a-InGaZnO$_4$ with OH coverage of 6.9 nm⁻², surface Zn atom (bonded to 3 O, and to N of the adsorbate; 1.2 Å below the adsorbate-free surface's top heavy atom) beside intact adsorbed pyridine, surface coverage 0.86 nm⁻²; HSE06 ΔSCF on r²SCAN+rVV10 geometries (remark: its lab check passed, but had no case like this; one small patch, and a learned potential made the glass; the surface is metastable, as it has a lower form; a bond of the surface opens); Zn 2p3/2 relative binding energy (substrate line set to zero) 0.01 eV